DFT results

Formula	Symmetry	Case	Theory	Average distance from each atom to its closest neighbor [Å]	Extent of the slab's atomic coordinates along the surface normal [Å]	Smallest interatomic separation [Å]
SnO2	Fd-3m	(001) surface, 6.7 Å film	DFT (r2SCAN)	2.064	4.871	2.012